## Ti<sub>3</sub>SnSi<sub>4</sub>S<sub>16</sub> (I-4m2)
PBE+D3(BJ) results
remark: doubtful
mean electronic relative permittivity: 6.765

## HfSi<sub>2</sub>N<sub>4</sub> (Cc)
PBE results
mean electronic relative permittivity: 6.339